Calculated properties

Q: What does optB88-vdW//rev-vdW-DF2 give for the surface reaction Al(N(CH₃)₂)F(ads) → AlF(ads) + N(CH₃)₂(ads) on RuAl(110) with Al/Ru termination (remark: this method puts whole depositions too far uphill)?
A: The energy of reaction with all species adsorbed separately is 0.30 eV.

Q: What does PBEsol on HSE06 geometries give for a vacancy of O next to a vacancy of Si in ZrSiO4 in I41/amd (charge -3, spin 1/2, about Cs symmetry, nucleus: O with 1 Si at 1.62 Å and 2 Zr at 2.15 to 2.25 Å, 2.15 Å from the atom with the most spin)?
A: The ¹⁷O A_iso is -33.4 MHz, the ¹⁷O dipolar hyperfine coupling T (A∥ = a_iso + 2T) is -1.58 MHz, the ¹⁷O NQCC is -2.51 MHz and the integrated spin magnetization in the atom's Voronoi volume is 0.019 electrons.

Q: What does r2SCAN meta-GGA give for an O atom (bonded to 3 Ga; 3.56 Å from the defect) at interstitial H (charge +1; as a hydroxyl; nearest metals Ga at 2.3 Å, Ga at 2.6 Å, Ga at 2.7 Å, Ga at 2.7 Å and Ga at 2.9 Å) in Ga₂O₃ in the amorphous phase (remark: not checked against measurements; a learned potential made the glass; without the cell's charged background, about 0.2 eV higher per unit of positive charge; with the core hole its sign may differ)?
A: The initial-state O 1s core-level binding energy shift relative to the O average in the defect-free film is -0.06 eV and the initial-state O 1s core-level shift (CLS) from the same atom's binding energy in the pristine structure is 0.12 eV.

Task: estimate the DFT (PBEsol) result for the band of the antisymmetric deformation of CH3 bonded to N (the lower in wavenumber of 2 such; one mode per cell) at the reacting site before the step NMe2* + H* → HNMe2 (earlier: HNMe2 dissociates at a bond to H) on clean (111) surface of iridium (A_cell = 1.0 nm²) (remark: such values missed their lab check in r2SCAN+rVV10).
Answer: ν̃_harm 1299 1/cm

Task: estimate the optB88-vdW//rev-vdW-DF2 result for the dissociation of adsorbed Si₃H₈ into adsorbed SiH₃SiH₂SiH₂ and H on PF₃-precovered Ni/Si-terminated NiSi(111) (2.6 PF₃/nm²) (lateral cell area: 1.16 nm²) (remark: not checked against measurements; an adsorbed state may be short-lived).
Answer: energy of reaction with all species adsorbed separately -1.21 eV

Task: estimate the r2SCAN+rVV10 result for the band of the bend of OH bonded to two Hf (the 5th highest in wavenumber of 5 such; one mode per cell) at the reacting site after the step O-H* + TiCl4 → O-TiCl3* + HCl on hydroxyl-terminated monoclinic HfO₂(-111) with 2.3 terminal and 2.3 bridged OH per nm² (A_cell = 1.3 nm²) (remark: such values missed their lab check in r2SCAN+rVV10; the product may have lower forms).
Answer: ν̃_harm 629 1/cm and harmonic frequency of the deuterated isotopologue (D replacing H) 469 1/cm

Task: estimate the PBEsol on rescaled r2SCAN geometries result for a free-standing (111) slab, 0.69 nm thick, of cubic purple gold in No. 225 (6 atomic layers thick, terminated on each side by Al 0.87 Å above the next Au plane before relaxation, current in the [10-1] direction at 300 K) (remark: not checked against measurements).
Answer: ballistic-limit G/W 7.51 G₀/nm, ballistic conductance per unit cross-sectional area 0.840 ×10¹⁵ S/m², per-area ballistic conductance ratio (G/A)/(G/A)_bulk 1.17 and ratio of electrical conductivity to that of the bulk for a common constant relaxation time 0.766

Q: What does r2SCAN meta-GGA give for an In atom (neighbours O at 2.06, 2.14, 2.26, 2.27, 2.32 and 2.40 Å; nearest metal In at 3.19 Å; 5.8 Å from the defect) at an O vacancy holding one H (charge 0; as H on metal; the missing O was bonded to 4 In; nearest metals In at 2.4 Å, In at 2.5 Å, In at 2.5 Å, In at 2.5 Å and In at 2.6 Å) in In₂O₃ in the amorphous phase (remark: a learned potential made the glass; it may ionize in a larger cell; this form is never the stable one in HSE06)?
A: The site-projected s spin magnetisation (PAW sphere) is 0.003 electrons, the p component of the local spin magnetization in the PAW sphere is 0.002 electrons and the d-projected spin population within the atomic PAW sphere is 0.000 electrons.

Task: estimate the B3LYP-D4/C-PCM result for the intermediate in the aqueous oxidation of the Ge-Ge bond of GeH(GeH3)(OH)-GeH3 (a cluster model of germanium) by H2O2 with HF (3 further explicit waters, etchant at 1 mol/L, its parts already together, multistep oxidation; at this point: adduct).
Answer: Ge(central)–Ge(leaving) bond length 2.436 angstrom

Q: What does HISS give for an O vacancy with added H near the interface of orthorhombic Hf0.5Zr0.5O2(100) on amorphous SiO2 (1.9 Å into the amorphous SiO2 from interface 1) (remark: one site in one model; the passivant doesn't stay bonded at the defect; a nearby site is lower; a lower state of another sort isn't counted; the same calculation in HSE06 missed its lab check)?
A: The (+3/+1) charge transition level above the VBM of orthorhombic Hf₀.₅Zr₀.₅O₂ is 2.25 eV.

Task: estimate the binary-encounter-Bethe (BEB) theory on G0W0 levels//ωB97X-D3(BJ) result for gaseous SnMeEt (name: ethyl(methyl)tin) (remark: not checked against measurements).
Answer: ionization rate constant Kiz for Maxwellian electrons at Te = 2 eV 9e-16 m³/s, ionization rate constant Kiz for Maxwellian electrons at Te = 3 eV 5.4e-15 m³/s, ionization rate constant Kiz for Maxwellian electrons at Te = 5 eV 2.8e-14 m³/s and ionization rate constant Kiz for Maxwellian electrons at Te = 10 eV 1.2e-13 m³/s

Q: What does RPBE//rev-vdW-DF2 give for the reaction MoF6(g) + 3/2 H2(g) + NH3(g) → MoN(s) + 6 HF(g) (remark: this method missed its lab check, putting depositions too far uphill)?
A: The electronic energy change of the reaction, ΔE is 1.50 eV, the Gibbs free energy of reaction at 200 °C and 1 bar partial pressure of each gas is -0.13 eV, the Gibbs free energy of reaction at 300 °C and 1 bar partial pressure of each gas is -0.48 eV and the Gibbs free energy of reaction at 400 °C and 1 bar partial pressure of each gas is -0.83 eV.

Task: estimate the HSE06 hybrid DFT result for In replacing Hf near the interface of an amorphous HfO₂ layer on amorphous In₃GaZn₂O₈ (a-HfO₂ side, 1.2 Å from interface 2, site with 6 O nearest neighbors) (remark: one site in one model; a metastable level; this method missed its lab check; includes rebonding).
Answer: Franck–Condon (vertical) transition level from charge 0 to -1, above Ev of a-In₃GaZn₂O₈ 2.70 eV, ionic relaxation energy in charge state -1 after a vertical transition from charge state 0 1.71 eV and ΔQ between the relaxed geometries of charge states 0 and -1 15.0 amu^½ Å

Q: What does HISS give for interstitial O at the interface between SiO₂ and Si₀.₇₅Ge₀.₂₅(001) strained to the Si lattice (1.0 Å into the Si0.75Ge0.25 from interface 2, bonded to 2 Si at charge 0) (remark: one site in one model; shallow levels aren't counted)?
A: The stable charge state q for EF anywhere in the Si₀.₇₅Ge₀.₂₅ band gap is 0.00 e.

Task: estimate the HSE06 ΔSCF on r2SCAN geometries result for an In atom (neighbours O at 2.02, 2.07, 2.10, 2.20 and 2.30 Å; nearest metal Ga at 3.01 Å; 2.72 Å from the defect) at an O vacancy (charge +2; the missing O was bonded to 3 In and 1 Ga; nearest metals Ga at 2.3 Å, In at 2.3 Å, In at 2.4 Å, In at 2.7 Å and Ga at 2.9 Å) in a-InGaO (In:Ga = 1:2) (remark: not checked against measurements; a learned potential made the glass; without the cell's charged background, about 0.2 eV higher per unit of positive charge).
Answer: In 3d core-level shift (CLS) from the mean In binding energy in the pristine film 0.06 eV

Task: estimate the BEEF-vdW on rescaled rev-vdW-DF2 geometries result for C diffusion away from the bulk at the Si-terminated ZrSi₂(021) surface (axes c < a < b, 1.6 C atoms/nm², from its most stable site 2.58 to 5.16 Å deep to that up to 2.58 Å deep) (remark: not checked against measurements).
Answer: zero-point-exclusive overall barrier height 0.82 eV